First-principles data

formula, symmetry, method, result
ScBN2, I-42d, r²SCAN, formation energy per atom -1.28 eV per atom
CsPbBi, Pc, HSE06, calculated direct gap Eg^dir 1.07 eV